When Ba3Ga2NbO9 (space group P-3m1) is calculated with r²SCAN, the nearest-neighbour bond length d(Nb–O) is 2.00 Å, the nearest-neighbour bond length d(Ga–O) is 2.01 Å and the nearest-neighbour bond length d(Ba–O) is 2.82 Å.